Simulation summary

Q: What does PET-OMat-S (machine-learned potential) give for Ge1 V1 (P213, no. 198)?
A: The energy of formation is -0.24 eV per atom.

Task: estimate the r2SCAN meta-GGA result for Mo6 Nb3 Si4 V3 (P1, no. 1).
Answer: energy of formation -0.46 eV per atom

Q: What does optB88-vdW give for the Hf4 Se1(100) surface (I-42d, no. 122) (16.5 Å thick film)?
A: The density of states within about 0.2 eV of the Fermi level is 0.679 states/eV per atom.

Task: estimate the DFT-LDA result for the In1 Sc1 Zr1(100) surface (I4mm, no. 107) (6.6 Å thick film).
Answer: work function 3.15 eV

Task: estimate the r2SCAN meta-GGA result for the (100) surface of Ca2AsH (P4/nmm) (8.7 Å film).
Answer: ionization potential 3.05 eV

Task: estimate the r2SCAN meta-GGA result for substitutional beryllium on the manganese site in L21 MnCo2Ge (substituted fraction x = 1/8).
Answer: lattice constant a 5.660 Å, mean distance from the doped site to its 8 nearest neighbours 2.408 Å and change in volume per atom -1.355 %

Q: What does DFT-LDA give for a neutral tellurium monovacancy (site 2 of 2) in As1 La6 Sb2 Te3 (P-1, no. 2) (vs. pure elements, 36 atoms/cell) (remark: doubtful: it includes the strain energy of another functional's geometry)?
A: The defect formation energy is 4.33 eV.

Task: estimate the DFT (PBEsol) result for Pb1 Sn1 (I-4m2, no. 119).
Answer: density of states within about 0.4 eV of the Fermi level 0.541 states/eV per atom and energy of mixing from Sn and Pb in the I41/amd structure 24.38 meV/atom

Task: estimate the HSE06 hybrid DFT result for the (110) surface of Sc2Ag3 (I4/mmm) (4.9 Å film) (remark: doubtful: it includes the strain energy of another functional's geometry).
Answer: surface energy 1.14 J/m²

Task: estimate the PET-OMat-S (machine-learned potential) result for Sr substituting for Y (12-fold site) in Y4CuIn (P21/m) (1 in 16).
Answer: substitution energy 0.43 eV

Q: What does r2SCAN meta-GGA give for Ir2 Pt1 (P-3m1, no. 164)?
A: The density of states within about 0.4 eV of the Fermi level is 1.119 states/eV per atom.

Task: estimate the DFT (PBEsol) result for the Hf2 Pd1 Pt3(110) surface (P4mm, no. 99) (7.2 Å thick film).
Answer: density of states within about 0.2 eV of the Fermi level 0.476 states/eV per atom